Calculated properties

According to r2SCAN+rVV10, the etch step (*Ge)2(*GeCl)SiCl + Cl(g) → (*Ge)(*GeCl)SiCl2 + *Ge• (Cl• breaking the Si-Ge back bond, from the Si side; Ge in place of three of the site's Si neighbours) on Si(100)-(2×1), with one Cl on each dimer atom (1.18 nm² cell) (remark: its electronic state is in doubt; without the halogen atom's spin-orbit coupling) has a zero-point energy correction to the reaction energy, from separated reactants to product of 0.03 eV.
According to ωB97M(2) with measured sublimation enthalpies, the reaction 3 MoO2Cl2(g) + 4 N2H4(g) → Mo(s) + 2 MoOCl3(g) + 4 H2(g) + 4 N2(g) + 4 H2O(g) (remark: the same calculation in ωB97M-V missed its lab check) has a ΔH$_{rxn}$(298 K) of -3.75 eV.